When LaLu3N2Se2F2 (space group Cm) (+1% biaxial strain in the (010) plane, other dimensions held) is calculated with HSE06 hybrid DFT, the calculated Eg (direct) is 2.692 eV.
We ran r2SCANh on LiPbN (space group P63mc) and found that its calculated Eg (direct) is 1.913 eV.
We ran DD-r2SCANH on Cs2TlVSe4 (space group I-42m) (at 2 GPa) and found that its calculated Eg (direct) is 2.692 eV.
We ran r2SCAN meta-GGA on Mg2SeTe (space group R-3m) (+0.5% uniaxial strain along [1-100]) and found that its calculated Eg (direct) is 1.903 eV.
When Ga₃InAu₄Hf₄ (space group P4̄3m, #215) (under 2 GPa pressure) is calculated with DD-r2SCANH, the calculated Eg (direct) is 0.843 eV.
We ran HSE06 hybrid DFT on TlLi₅O₄ (space group P2/m, #10) and found that its calculated Eg (direct) is 3.559 eV.
When K₄Br₂IClF₄ (space group Amm2, #38) is calculated with DD-PBE0, the calculated Eg (direct) is 5.109 eV.
When H₄SnN₂F₂ (space group C2/m, #12) is calculated with RS-DDH, the calculated Eg (direct) is 6.490 eV.
When GaAl₃InCuO₈ (space group R3m, #160) ((0001) biaxial strain, ε∥ = -1.5%, ε⊥ = 0) is calculated with M06, the calculated Eg (direct) is 2.397 eV.
When Ga2AsSb (space group P3m1) (-1.2% uniaxial strain along [11-20]) is calculated with HSE06 hybrid DFT, the calculated Eg (direct) is 0.172 eV, the strain energy per atom is 1.456 meV per atom and the uniaxial stress σ (positive in tension) is -1.466 GPa. In the lab, unstrained GaAs0.5Sb0.5 (alloy, F-43m) shows a band gap of 0.81 eV.
We ran r2SCAN50 on Cd8S6SeTe (space group R3m) and found that its calculated Eg (direct) is 2.812 eV.
When In₇PAs₆ (space group R3m, #160) (under 6 GPa pressure) is calculated with HSE06 hybrid DFT, the calculated Eg (direct) is 0.985 eV.
We ran DFT-LDA on SnBaS₃ (space group R3̄c, #167) and found that its calculated Eg (direct) is 0.356 eV.
When AsSeCl (space group P3m1, #156) (under 3 GPa pressure) is calculated with HSE06+D3, the calculated Eg (direct) is 1.579 eV.
When Y₂AgAsTe₂ (space group I4̄m2, #119) (in the unit cell of AgIn₂AsTe₂) is calculated with r2SCAN+SOC, the calculated Eg (direct) is 1.410 eV.
We ran r2SCAN meta-GGA on ordered Mg₀.₇₅Zn₀.₂₅Se (space group I4̄2m, #121) and found that its calculated Eg (direct) is 2.920 eV.